Computed values

[transition-state theory on optB88-vdW//r2SCAN+rVV10] clean TiN(100), MoO2Cl2 adsorbed on a full inhibitor layer of octylphosphonic acid (bound by OctPO3H2 → PC8H18O3* + ½ H2; 5.0 per nm²), 1.78 nm² surface unit cell, gas-phase pressure of 10 Pa (remark: not checked against measurements; with estimated vibrations): common logarithm of the fraction of sites occupied by the intact molecule at equilibrium at 400 °C, disregarding reactions = -9.5
[transition-state theory on r2SCAN+rVV10] aminated (001) facet of monoclinic HfO2 with bridge sites occupied by NH2 at 3.8 groups/nm² and OH at 3.8 groups/nm², reaction MoCl5 → MoCl4* + Cl*, 1.06 nm² surface unit cell, gas-phase pressure of 10 Pa (remark: this method missed its lab check on sticking probabilities; a higher saddle may lie on the way; an unconfirmed saddle; the adsorbed molecule has a nearly broken bond; the saddle may be that of another motion; the slab has a lower form; with estimated vibrations): base-10 logarithm of the Arrhenius A factor for reaction from the adsorbed precursor state in s⁻¹ at 250 °C = 13.7, log10 k_fwd (k_fwd in s⁻¹, adsorbed reactant) at 250 °C = 12.6
[transition-state theory on optB88-vdW//r2SCAN+rVV10] 4H-SiC(0001), with one OH on each top Si atom, reaction Ru(dmbd)(CO)3 → Ru(dmbd)(CO)2* + CO (Ru(dmbd)(CO)3 = tricarbonyl(2,3-dimethylbutadiene)ruthenium), 0.98 nm² cell, gas at 10 Pa (remark: r2SCAN+rVV10 missed its lab check on sticking probabilities; from a constrained structure, not a true saddle; on the hexagonally stacked one of this polytype's two terraces; with estimated vibrations): log10 of the net rate per site in s⁻¹ at 150 °C, ignoring competing reactions = -18.3, log10 of the net rate per site in s⁻¹ at 250 °C, ignoring competing reactions = -15.4, log10 of the net rate per site in s⁻¹ at 350 °C, ignoring competing reactions = -13.4, log10 of the net rate per site in s⁻¹ at 450 °C, ignoring competing reactions = -11.9
[transition-state theory on r2SCAN+rVV10] amorphous WO3 with an OH density of 4.1 nm⁻², as a model of native W oxide, reaction [C2H3O2]* + MoCl5 → Cl* + [C2H3O2]MoCl4 at a full inhibitor layer of acetic acid (bound by AcOH + OH* → C2H3O2* + H2O; 3.4 per nm²), less one molecule per cell,, 1.46 nm² surface unit cell, gas-phase pressure of 10 Pa (remark: not checked against measurements; from a constrained structure, not a true saddle; one patch of a glass that a learned potential made; with estimated vibrations): kB T² d ln k/dT for the reaction from the adsorbed state at 400 °C = 1.32 eV, base-10 logarithm of the Arrhenius A factor for reaction from the adsorbed precursor state in s⁻¹ at 400 °C = 13.2, log10 k_fwd (k_fwd in s⁻¹, adsorbed reactant) at 400 °C = 3.3, log10(k_rev/s⁻¹) at 400 °C = 6.1, log10 γ (γ = reaction probability per collision) at 400 °C = -6.5
[transition-state theory on optB88-vdW//r2SCAN+rVV10] bare Cu(111) slab, reaction [C4H9S]* + AlHMe2 → Me* + [C4H9S]AlHMe (AlHMe2 = hydridodimethylaluminium) at a full inhibitor layer of butanethiol (bound by BuSH → C4H9S* + ½ H2; 6.1 per nm²), 1.48 nm² surface unit cell, gas-phase pressure of 10 Pa (remark: not checked against measurements; from a constrained structure, not a true saddle; the top may be a constrained point on the way into the layer; with estimated vibrations): log10 of the net rate per site in s⁻¹ at 150 °C, ignoring competing reactions = -21.1, log10 of the net rate per site in s⁻¹ at 250 °C, ignoring competing reactions = -16.9, log10 of the net rate per site in s⁻¹ at 350 °C, ignoring competing reactions = -14.0
[transition-state theory on HSE06-D3(BJ)//r2SCAN+rVV10] alpha-cristobalite SiO2(101) with 4.9 surface OCH3 sites/nm², reaction Mo(CO)6 → Mo(CO)5* + CO, 1.63 nm² surface unit cell, gas-phase pressure of 10 Pa (remark: r2SCAN+rVV10 missed its lab check on sticking probabilities; a lower, reacted state exists): log10 of the net rate per site in s⁻¹ at 150 °C, ignoring competing reactions = -11.8, log10 of the net rate per site in s⁻¹ at 250 °C, ignoring competing reactions = -9.6, log10 of the net rate per site in s⁻¹ at 350 °C, ignoring competing reactions = -8.1, log10 of the net rate per site in s⁻¹ at 450 °C, ignoring competing reactions = -6.9
[transition-state theory on rev-vdW-DF2//r2SCAN+rVV10] bare W(110), reaction Si2Cl6 → Si(SiCl3)Cl2* + Cl* at a full inhibitor layer of butanethiol (bound by BuSH → C4H9S* + ½ H2; 6.1 per nm²), less one molecule per cell,, 1.48 nm² cell, gas at 10 Pa (remark: not checked against measurements; from a constrained structure, not a true saddle; other bonds change too; the reference layer relaxed to a lower form; the top may be a constrained point on the way into the layer; with estimated vibrations): log10(k_rev/s⁻¹) at 400 °C = 7.4
[rev-vdW-DF2//r2SCAN+rVV10] bare Ru(0001) slab, reaction [C5H14NSi]* + Hf(MeCp)2Me2 → Me* + [C5H14NSi]Hf(MeCp)2Me* (Hf(MeCp)2Me2 = dimethylbis(methylcyclopentadienyl)hafnium) at a full inhibitor layer of (dimethylamino)trimethylsilane (bound by SiMe3(NMe2) → SiC5H14N* + ½ H2; 1.9 per nm²), 1.57 nm² periodic slab model (remark: not checked against measurements; from a constrained structure, not a true saddle; the top may be a constrained point on the way into the layer): apparent barrier (transition state vs. separated reactants) = 0.60 eV
[transition-state theory on HSE06-D3(BJ)//r2SCAN+rVV10] β-Si3N4(0001) with 6.0 Cl and 6.0 NH per nm², bis(cyclopentadienyl)ruthenium adsorbed, 1.50 nm² cell (remark: not checked against measurements): Arrhenius E_des for intact molecular desorption at 250 °C = 0.40 eV, log10(k_des/s⁻¹) for molecular desorption at 150 °C = 11.4, log10(k_des/s⁻¹) for molecular desorption at 250 °C = 12.3, log10(k_des/s⁻¹) for molecular desorption at 350 °C = 12.9
[transition-state theory on rev-vdW-DF2//r2SCAN+rVV10] bare Mo(110) slab, reaction Ru(tmm)(CO)3 → Ru(tmm)(CO)2* + CO* (Ru(tmm)(CO)3 = tricarbonyl(trimethylenemethane)ruthenium) at a full inhibitor layer of bis(dimethylamino)dimethylsilane (bound by SiMe2(NMe2)2 → SiC6H17N2* + ½ H2; 2.0 per nm²), 1.54 nm² surface unit cell, gas-phase pressure of 10 Pa (remark: not checked against measurements; from a constrained structure, not a true saddle; the inhibitors move aside, over an unknown barrier; the rate leaves out the wait in a deeper state, so may be far too fast; the top may be a constrained point on the way into the layer; with estimated vibrations): log10 k_fwd (k_fwd in s⁻¹, adsorbed reactant) at 250 °C = 10.1
[transition-state theory on optB88-vdW//r2SCAN+rVV10] Co(0001), with a full layer of H in fcc hollows, Mo(CO)6 adsorbed, 0.84 nm² cell, gas at 10 Pa (remark: not checked against measurements; another reaction may be faster): common logarithm of the fraction of sites occupied by the intact molecule at equilibrium at 250 °C, disregarding reactions = -8.3
[r2SCAN+rVV10] Si(100)-(2×1), with one NH2 and one H on each dimer, and every NH2 on the same side of the row, reaction Si-H* + Ru(EtCp)2 → Si-Ru(EtCp)* + EtCpH (Ru(EtCp)2 = bis(ethylcyclopentadienyl)ruthenium) at a full inhibitor layer of butanethiol (bound by BuSH + NH2* → C4H9S* + NH3; 3.4 per nm²), less one molecule per cell,, 1.18 nm² cell (remark: not checked against measurements; a spectator ligand has slipped on or left its metal; an unconfirmed saddle; crowded by its periodic images): activation energy from the adsorbed state = 2.38 eV
[transition-state theory on optB88-vdW//r2SCAN+rVV10] Cu2O(100) with 5.6 bridging OH per nm² (a model of copper's native oxide), carrying the product of O-H* + MoO2Br2 → O-MoO2Br* + HBr, H2 adsorbed, 1.43 nm² cell (remark: not checked against measurements): Arrhenius E_des for intact molecular desorption at 250 °C = 0.03 eV, log10(k_des/s⁻¹) for molecular desorption at 150 °C = 12.0, log10(k_des/s⁻¹) for molecular desorption at 250 °C = 12.1, log10(k_des/s⁻¹) for molecular desorption at 350 °C = 12.2, log10(k_des/s⁻¹) for molecular desorption at 450 °C = 12.2
[optB88-vdW//r2SCAN+rVV10] uncovered cubic TaN(100) in a distorted form, reaction [C2H6N]* + HfCl4 → Cl* + [C2H6N]HfCl3 at a full inhibitor layer of bis(dimethylamino)dimethylsilane (bound by SiMe2(NMe2)2 → SiC4H12N* + C2H6N*; 1.3 per nm²), 1.54 nm² periodic slab model (remark: not checked against measurements; its electronic state is in doubt; the ideal slab's distortion is peculiar to this cell): reaction energy from the separated reactants to the separated products = -0.27 eV